First-principles data

Formula & Symmetry & Case & Method & Remark & Result \\
\hline
ordered Ba0.5Sr0.5(001) surface & #227 & 9.6 Å film & r2SCAN+SOC & doubtful & density of states N(E) averaged over approximately EF ± 0.2 eV 1.452 states/eV per atom \\
MoWNb(001) surface & #12 & 9.0 Å film & HISS+SOC & - & density of states N(E) averaged over approximately EF ± 0.2 eV 0.487 states/eV per atom \\
Mg6PtGa2 & P-62m & (10-10) surface, 6.7 Å film & GGA-PBEsol & doubtful & density of states N(E) averaged over approximately EF ± 0.2 eV 0.554 states/eV per atom \\
GaCuY2(110) surface & #123 & 4.9 Å film & HSE & - & density of states N(E) averaged over approximately EF ± 0.2 eV 0.922 states/eV per atom \\
Sc5Sb4Te(001) surface & #87 & 11.6 Å film & r²SCAN & - & density of states N(E) averaged over approximately EF ± 0.2 eV 0.241 states/eV per atom \\
OsNaO3(100) surface & #62 & 10.7 Å film & vdW-DF & doubtful & density of states N(E) averaged over approximately EF ± 0.2 eV 0.339 states/eV per atom \\
Hf2TaGe6 & C222 & (001) surface, 13.8 Å film & HSE & - & density of states N(E) averaged over approximately EF ± 0.2 eV 0.385 states/eV per atom \\
SnIn2Ag8(100) surface & #12 & 14.3 Å film & r2SCAN+D3(BJ) & doubtful & density of states N(E) averaged over approximately EF ± 0.2 eV 0.337 states/eV per atom \\
RbAgInCl6 & C2 & (100) surface, 3.5 Å film & LDA & - & density of states N(E) averaged over approximately EF ± 0.2 eV 0.388 states/eV per atom \\
Cu4Ni3Co(11-20) surface & #160 & 6.2 Å film & GGA-PBEsol & - & density of states N(E) averaged over approximately EF ± 0.2 eV 1.071 states/eV per atom; spin polarization around the Fermi energy -58.13 %; largest local magnetic moment (spin contribution) 1.831 Bohr magnetons \\
Al3RhLa3Ge2(10-10) surface & #189 & 18.7 Å film & GGA-PBEsol & - & density of states N(E) averaged over approximately EF ± 0.2 eV 0.490 states/eV per atom \\
Sr3Mg2Au3Sn & Amm2 & - & WC & doubtful & density of states N(E) averaged over approximately EF ± 0.2 eV 0.575 states/eV per atom \\
Nb2C & P-3m1 & - & r²SCAN & - & density of states N(E) averaged over approximately EF ± 0.2 eV 0.326 states/eV per atom \\
Al2ZnTi3 & #123 & - & LDA & - & density of states N(E) averaged over approximately EF ± 0.2 eV 0.937 states/eV per atom \\
Sr2P & #166 & - & r2SCAN-L & - & density of states N(E) averaged over approximately EF ± 0.2 eV 0.488 states/eV per atom; average vF 3.595 10⁵ m/s \\
Ti3V2C5 & C2/m & (010) surface, 4.2 Å film & HSE & - & density of states N(E) averaged over approximately EF ± 0.2 eV 0.312 states/eV per atom \\
Ga2NiRuCa(100) surface & #119 & 8.3 Å film & GGA-PBEsol & - & density of states N(E) averaged over approximately EF ± 0.2 eV 0.589 states/eV per atom \\
Hf6CN5(100) surface & #12 & 13.5 Å film & GGA-PBEsol & - & density of states N(E) averaged over approximately EF ± 0.2 eV 0.266 states/eV per atom \\
AlPdZr2 & - & (110) film, about 11 Å thick, with Ga for the outermost Al & HSE & - & density of states N(E) averaged over approximately EF ± 0.2 eV 0.501 states/eV per atom \\
Cu3Ag5(11-20) surface & #160 & 7.0 Å film & GGA-PBEsol & - & density of states N(E) averaged over approximately EF ± 0.2 eV 0.262 states/eV per atom \\
PtRu2Sc3 & - & (101) film, about 12 Å thick ({310} on the underlying cubic axes), with Rh for the outermost Ru & rev-vdW-DF2 & doubtful & density of states N(E) averaged over approximately EF ± 0.2 eV 0.509 states/eV per atom \\
HfVS2Se2 & Cm & - & r2SCAN+D3(BJ)-ATM & - & density of states N(E) averaged over approximately EF ± 0.2 eV 0.286 states/eV per atom; spin polarization around the Fermi energy 67.97 %; largest local magnetic moment (spin contribution) 1.341 Bohr magnetons \\
Ir2Ca3B(100) surface & #15 & 4.5 Å film & HSE & - & density of states N(E) averaged over approximately EF ± 0.2 eV 0.351 states/eV per atom \\
Co5Ti(100) surface & #65 & 3.5 Å film & r2SCAN+SOC & doubtful & density of states N(E) averaged over approximately EF ± 0.2 eV 0.836 states/eV per atom; largest local magnetic moment (spin contribution) 1.849 Bohr magnetons; maximum absolute site-resolved orbital moment m_orb 0.078 Bohr magnetons \\